| Formula | Space group | Method | Calculated bandgap [eV] |
|---|---|---|---|
| monoclinic In3Ga3Sb2As3P | Cm | GGA-PBEsol | 0.0 |
| triclinic CuPbAsO4 | P-1 | rev-vdW-DF2 | 2.0 |